DFT results

When NbNiGe (No. 62) (after r2SCAN structural relaxation, unit cell with b < a < c) is calculated with HSE06, the areal ballistic conductance for transport normal to the (111) plane is 0.334 ×10¹⁵ S/m².

We ran r2SCAN on an H atom (neighbours In at 1.78 Å (which has 4 O), In at 2.29 Å (5 O); nearest O at 2.52 and 2.97 Å) at an O vacancy holding one H (charge +1; as H on metal; the missing O was bonded to 2 In and 1 Ga; nearest metals In at 2.0 Å, In at 2.4 Å, Ga at 2.4 Å, Ga at 3.2 Å and Zn at 3.5 Å) in amorphous In-Ga-Zn oxide (In:Ga:Zn = 3:1:2) (remark: such values missed their lab check, which had only other elements; a learned potential made the glass) and found that its ²H C_Q is 0.060 MHz and its asymmetry ηQ of the quadrupole coupling tensor is 0.08.

We ran ωB97M-V//PBE0-D3(BJ) on the gas-phase reaction HfCl4 + HF → HfFCl3 + HCl (remark: not checked against measurements; the reactants first form a complex; the barrier from the reactants' complex may be much higher) and found that its Δ‡H (one step, 298 K, from separated reactants) is 0.0 kJ mol⁻¹, its one-step Gibbs free energy barrier at 298 K and 1 bar relative to the separated reactants is 38 kJ mol⁻¹, its one-step Gibbs free energy barrier at 500 K and 1 bar relative to the separated reactants is 65 kJ mol⁻¹ and its one-step Gibbs free energy barrier at 700 K and 1 bar relative to the separated reactants is 91 kJ mol⁻¹.

We ran HSE06 on the Li(Zn)–Zn(Ga) pair in IGZO (No. 10) (chemically ordered cations, lowest-energy relaxed structure in each charge state) (remark: the supercell may bias an open shell's anisotropy; it may have changed its form; not checked against measurements) and found that its defect level E(0/-1) − Ev, (001) biaxial strain of -2% is 0.654 eV and its defect level E(0/-1) − Ev, (001) biaxial strain of +2% is 0.876 eV.